formula  space group  method  strongest infrared line [cm-1]  strongest infrared line's intensity [km/mol]  total infrared intensity [km/mol]  highest polar longitudinal frequency [cm-1]
quadruple perovskite Cu3DyFe4O12  Im-3, #204  r²SCAN+U and PBEsol+U  499  11675  19374  612